With MN15-L, we obtain for Al$_{2}$SrTe$_{4}$ (P4/nbm, no. 125) a hole mass (harmonic mean over directions) of 0.588 m_e.
With r2SCAN, we obtain for AgCsO$_{2}$ (C2/c, no. 15) (remark: doubtful) a hole mass (harmonic mean over directions) of 2.857 m_e.